## free-standing (111) slab of monoclinic (P21/c) ZrO2 with 5 cation layers, H2O adsorbed on both faces, 5 per 49 Å² on each
r2SCAN+rVV10 results
remark: not checked against measurements
energy relative to the bulk monoclinic (P21/c) phase and free H2O at 0 K: -135.9 meV per cation

## free-standing HfO2 slab (parent phase: tetragonal P42/nmc, orientation: (110), cation layers: 6), H2O adsorbed on both surfaces at 3 per 26 Å² each, indexed to lattice parameters 3.6, 3.6 and 5.2 Å
one-shot HSE06 on r2SCAN+rVV10 orbitals and geometries results
remark: not checked against measurements
energy relative to the bulk monoclinic (P21/c) phase and free H2O at 0 K: 48.2 meV per cation
energy of the crystal that it was cut from relative to the bulk monoclinic (P21/c) phase: 155.5 meV per cation

## free-standing Hf0.5Zr0.5O2 slab (parent phase: tetragonal P42/nmc, orientation: (100), cation layers: 8), Miller indices referred to a 3.6 × 3.6 × 5.2 Å cell, alternating Hf and Zr planes, 5 H2O adsorbed per 37 Å² cell on each surface
one-shot HSE06 on r2SCAN+rVV10 orbitals and geometries results
remark: not checked against measurements
energy relative to the bulk monoclinic (P21/c) phase and free H2O at 0 K: -48.7 meV per cation
energy of the crystal that it was cut from relative to the bulk monoclinic (P21/c) phase: 125.5 meV per cation